Calculations on an In atom (neighbours O at 2.09, 2.12, 2.19, 2.21, 2.26 and 2.52 Å; nearest metal Zn at 3.13 Å; 6.17 Å from the defect) at an O vacancy holding one H (charge 0; as H on metal; the missing O was bonded to 2 In and 2 Zn; nearest metals Zn at 1.8 Å, Zn at 2.1 Å, In at 2.5 Å, In at 2.8 Å and In at 3.1 Å) in amorphous In-Zn oxide (In:Zn = 2:1) with r2SCAN (remark: not checked against measurements; a learned potential made the glass; it may ionize in a larger cell; this method's Ga and In couplings were 30 to 70% too small in two measured radicals; the isotropic part lacks core polarization; this form is never the stable one in HSE06) yield a ¹¹⁵In isotropic hyperfine coupling constant of 81.0 MHz, an A_min(¹¹⁵In) (hyperfine principal value of smallest magnitude) of 79.6 MHz, a principal ¹¹⁵In hyperfine coupling constant of intermediate magnitude of 79.8 MHz and a ¹¹⁵In hyperfine coupling tensor principal component (largest in magnitude) of 83.5 MHz.
With r2SCAN, we obtain for a Zn atom (bonded to 4 O at 1.94 to 2.11 Å) in amorphous indium zinc oxide with an atomic In:Zn ratio of 1:1 (defect-free, quenched sample 5) (remark: such values missed their lab check; a learned potential made the glass) a ⁶⁷Zn quadrupolar coupling constant C_Q of 19.0 MHz and a quadrupolar asymmetry parameter ηQ of 0.20.
Calculations on an O atom (of a hydroxyl; neighbours Zn at 1.99 Å (which has 4 O), Zn at 2.13 Å (4 O), In at 2.29 Å (6 O); H at 0.989 Å; 0.99 Å from the defect) at interstitial H (charge +1; as a hydroxyl; nearest metals Zn at 2.5 Å, Zn at 2.5 Å, In at 2.7 Å, In at 2.9 Å and Zn at 3.1 Å) in amorphous In-Zn oxide (In:Zn = 1:2) (1 eV broadening, energy scale calibrated to ZnO's measured peak) with r2SCAN with a full core hole (remark: not checked against measurements; a learned potential made the glass; includes a lasting rearrangement of the glass) yield an O K-edge absorption cross section at the 1st of 3 peaks of 0.90 Mb, a σ_peak (O K-edge, 2nd of 3 peaks) of 1.59 Mb and an oxygen K-edge X-ray absorption cross section at peak 3 of 3 of 0.44 Mb.
With r2SCAN+rVV10, we obtain for the reaction Cr(CO)6 → Cr(CO)5* + CO (neutral ligand's displacement) on α-cristobalite SiO2(101) with 4.9 single silanols per nm² (1.63 nm² cell) (remark: not checked against measurements) an adsorption energy prior to reaction, negative for binding of -0.54 eV, an overall reaction energy, from separated reactants to separated products of 0.71 eV, an energy of the separated products relative to the separated reactants, at the best site found of 0.65 eV, an energy of reaction from isolated reactants to adsorbed products, before any product desorbs of 0.54 eV and an E_des (product) of 0.16 eV.
With r2SCAN, we obtain for the Be(In)-N(P) associate in InP (charge +2, Cs symmetry, further mode above the host's phonon bands: the 3rd highest of 4, largest on a P with 4 In as neighbours) a harmonic frequency of 354 1/cm.
Calculations on Ga on Si's site next to interstitial C in 4H-SiC (P63mc) (in its lowest form at each charge) with DD-r2SCAN (remark: not checked against measurements) yield a minimum principal component of the elastic dipole tensor for q = 0 (positive = expansive) of 13.2 eV, a median of the three elastic dipole tensor eigenvalues for the defect with charge 0 (positive when the crystal tends to expand) of 16.8 eV and a highest principal component of the elastic dipole tensor, P_max (charge state 0, positive for expansion of the host) of 35.5 eV.
Calculations on the reaction Mn* + 2 Cl* + 2 HCOOH(g) → Mn vacancy + Mn(HCOO)2(g) + 2 HCl(g) at a top Mn atom (originally bonded to 5 Cl) on (10-14) facet of MnCl2 (1.58 nm² cell) with HSE06-D3(BJ)//r2SCAN+rVV10 (remark: r2SCAN+rVV10 missed its lab check on which materials etch) yield an overall energy of reaction per atom etched of 3.46 eV.
With optB88-vdW on rev-vdW-DF2 geometries, we obtain for an ordered monolayer of the amine C18H39N (R-NH2 → RNH2*, R = octadecyl) on bare Ru(0001) (5.29 molecules per nm², 1 per cell) (remark: not checked against measurements; noisy by about 0.05 eV) a bare-surface work function Φ0 of 5.31 eV.
Calculations on a Si dangling bond (backed by two O and one Si) with Al in place of the Si near the interface of SiO2 on Si(001) (model 2) (0.9 Å into the amorphous SiO2 from interface 1) with TASK (remark: one site in one model; shallow levels aren't counted; the defect moves or rebonds away from this site; the carrier is trapped on other atoms nearby) yield a ground-state charge state in the p-type limit (EF at the Si VBM) of 0.00 e and a stable charge state at the Si CBM of -1 e.
With r2SCAN+rVV10, we obtain for the band of the scissor of SiH2 bonded to two O (mixed with the Si-O stretch of O bonded to Ga and Si; one mode per cell) at the reacting site after the step O-SiH3* + H2O → O-SiH2(OH)* + H2 (earlier: SiH3(NiPr2) binds at O-H and loses NiPr2 as HNiPr2) on a-InGaZnO4 surface at a coverage of 6.9 OH/nm² (1.2 nm² cell) (remark: one small patch, and a learned potential made the glass; the product may have lower forms) a share of the assigned vibration in the band of 57 %.
Calculations on Rh(cod)Cp adsorbed on Rh(211) precovered with 7.9 NH per nm² (1.78 nm² cell, cod: 1,5-cyclooctadiene) with RPBE//rev-vdW-DF2 (remark: the same calculation in rev-vdW-DF2 missed its lab check on clean surfaces) yield a formation energy (against Rh(cod)Cp(g)) of 0.50 eV.
With r2SCAN on HSE06 geometries, we obtain for the C(Al)-Ga(Al) associate in sapphire (Al2O3) (charge +2, spin 1/2, about C1 symmetry, nucleus: Al with 6 O at 1.86 to 2.02 Å, 2.02 Å from the atom with the most spin) an e²qQ/h of ²⁷Al of 3.94 MHz and an atomic spin population (Voronoi partitioning) of -0.005 electrons.
With r2SCAN+rVV10, we obtain for wurtzite ZnO alloyed with Cd at 25% of the cation sites ((0001) film at -2% biaxial strain, one quasi-random Zn36Cd12O48 cell, uniform polarization reversal through the layered hexagonal structure) (remark: not checked against measurements) an energy barrier for polarization reversal of 249.6 meV per formula unit, a ΔE(reversed − initial), same dopant site occupancy of 0.9 meV per formula unit and a ferroelectric polarization Ps along c, half of the total reversal 2P_s of 88.5 μC/cm2.
With RPBE on r2SCAN geometries, we obtain for iridium diffusion by exchange with a vacancy in TiSi2 (#63) (on Si's site, paired with a vacancy of Si, axes a < c < b) (remark: the same calculation in r2SCAN missed its lab check) an activation energy for diffusion with a frozen-in vacancy concentration of 1.38 eV.
With PBEsol on r2SCAN geometries, we obtain for Ge migration by the vacancy mechanism in TaN (P-6m2) (on N's site, paired with a vacancy of N, rich limits set by the pure elements or spontaneous vacancies, ignoring other compounds) (remark: the same calculation in r2SCAN missed its lab check; may not be converged with the cell's size; diffusion in real samples may be far faster) an activation energy of diffusion with equilibrium vacancies, Ta-rich of 6.16 eV and an activation energy of diffusion with equilibrium vacancies, N-rich of 8.83 eV.
With HSE06 on r2SCAN geometries, we obtain for an O atom (bonded to 2 Ga and 1 Zn; 2.35 Å from the defect) at interstitial H (charge -1; as H on metal; nearest metals Ga at 1.6 Å, Ga at 2.6 Å, Ga at 2.7 Å, Ga at 2.8 Å and Zn at 2.9 Å) in amorphous Ga-Zn oxide (Ga:Zn = 5:1) (remark: such values missed their lab check; a learned potential made the glass; usually not the lowest form at this charge) a ¹⁷O quadrupolar coupling constant C_Q of 5.22 MHz.
With PBEsol, we obtain for the band of the antisymmetric P-H stretch of PH2 bonded to Si (one mode per cell) at the reacting site after the step PH3(g) → PH2* + H* (at the two atoms of one dimer (bare Si and bare Si)) on clean Si0.75Ge0.25(001)-2×1 (2.4 nm² cell) (remark: not checked against measurements; the product may have lower forms; rough, from few k-points) an IR intensity per cell summed over both in-plane directions of 3.1 km/mol.
With HSE06 ΔSCF on r2SCAN+rVV10 geometries, we obtain for an O atom (bonded to C, and to Hf of the surface) of intact adsorbed acetic acid on fluorinated m-HfO2(001) with 7.6 bridging F/nm² (coverage 0.95 per nm²) (remark: not checked against measurements; one of several forms of this termination; the surface is metastable, as it has a lower form) an O 1s binding energy shift relative to O bonded to C in gas-phase AcOH of 0.24 eV.
Calculations on randomly located oxygen interstitial defects (O_i) in CoAl (#221) (11.8 per 100 lattice sites, begun with parallel moments) with r2SCAN on PBEsol geometries (remark: some moments ended antiparallel, which may not be the lowest order; the interstitials may not be on their most stable site; not fully relaxed; this functional tends to overestimate metals' moments) yield an average local moment magnitude of 0.26 Bohr magnetons and a largest absolute magnetic moment on any atom of 1.45 Bohr magnetons.
With B3LYP-D4/C-PCM, we obtain for the Si(CH3)2(NH2)-NHSiH3 cluster model of SiCN at the third transition state of silicon–nitrogen bond scission by H2PO4⁻ in water (3 further explicit waters, etchant at 1 mol/L, associative path; at this point: Si-N breaks) a Si(central)–N(leaving) bond length of 2.677 Å and a magnitude of the imaginary vibrational frequency of 47 1/cm.
With r2SCAN, we obtain for Zn on Ga's site next to interstitial Li in zinc-blende GaAs (F-43m) (charge 0, C2v symmetry, atom: the defect's Li, with 4 As, 1 Zn and 5 Ga as neighbours) an ωE (stiffest axis, all other atoms clamped) of 384 1/cm, an Einstein-oscillator wavenumber ν̃_E for one atom vibrating along its second-stiffest axis in an otherwise rigid lattice of 360 1/cm and an Einstein wavenumber along the softest principal axis (all other atoms fixed) of 344 1/cm.
With transition-state theory with Eckart tunneling on CCSD(T)//ωB97X-D3(BJ), we obtain for the bimolecular gas-phase exchange Ti(CH3)Cl3 + SiH2I2 → TiCl3I + SiH2ICH3 (remark: not checked against measurements; its basis overbinds saddles with such heavy atoms, so the barrier is probably too low) a common logarithm of the high-pressure limiting rate coefficient in cm³ molecule⁻¹ s⁻¹ at 100 °C of -31.0, a common logarithm of the high-pressure limiting rate coefficient in cm³ molecule⁻¹ s⁻¹ at 200 °C of -27.9, a common logarithm of the high-pressure limiting rate coefficient in cm³ molecule⁻¹ s⁻¹ at 300 °C of -25.9 and a common logarithm of the high-pressure limiting rate coefficient in cm³ molecule⁻¹ s⁻¹ at 400 °C of -24.5.
With G0W0@ωB97X-D3(BJ)//ωB97X-D3(BJ), we obtain for gaseous Mo(allyl)3 (name: tris(allyl)molybdenum) (remark: not checked against measurements) an ionisation energy of occupied level 25, counted from the highest, degenerate levels grouped of 25.2 eV.
Calculations on I_ad on the Co/Si-terminated (110) facet of CoSi2 with rev-vdW-DF2 yield a nearest surface Co distance from adsorbate I of 2.65 Å and a nearest surface Si distance from adsorbate I of 2.70 Å.